wurtzite ZnO with Be on 25% of the cation sites, (0001) film at -2% biaxial strain, one quasi-random Zn36Be12O48 cell, single domain; r²SCAN+rVV10 (remark: this method missed its lab check; linear only in small strains); effective piezoelectric coefficient d33,f of a clamped film along the film normal: 2.18 pm/V
BiRe₂O₆ (C2/c), r2SCAN structure, axes b < c < a; LAK + Boltzmann transport with a constant relaxation time (remark: the same calculation in r2SCAN missed its lab check on Hall coefficients for a constant mean free path; so anisotropic that a polycrystal's value can lie far from the mean); direction-averaged ordinary low-field Hall coefficient RH at 295 K (negative for electrons): -5.80 ×10⁻¹⁰ m³/C
CuInP₂S₆ (monolayer, structure type CuInP₂S₆), uniform polarization reversal at fixed lattice; PBEsol in Quantum ESPRESSO on VASP's geometries (remark: not checked against measurements); switching barrier: 222.81 meV per 10-atom cell
Si-N bond breaking by aqueous NH₄⁺/HF₂⁻ etchant in the Si nitride model cluster Si(NH₂)₃-NH₂, 3 further explicit waters, etchant at 1 mol/L, its parts already together, associative path; ωB97M-V/SMD//B3LYP-D4 (remark: this method missed its lab check); complexation free energy at 25 °C (reactant complex minus separated reactants): 9.9 kJ mol⁻¹; ΔG of TS1 for Si-F bond formation at 25 °C with respect to the separate reactants: 26.2 kJ mol⁻¹; G_rel of the 1st intermediate (adduct, T = 25 °C, referenced to separated reactants): -27.2 kJ mol⁻¹; TS2 free energy referenced to the free reactants (H-transfer step, T = 25 °C): -13.4 kJ mol⁻¹; ΔG(separated reactants → adduct Int2) at 25 °C: -35.7 kJ mol⁻¹; free energy of the third transition state (Si-N bond breaking) with respect to the isolated reactants at 25 °C: -13.1 kJ mol⁻¹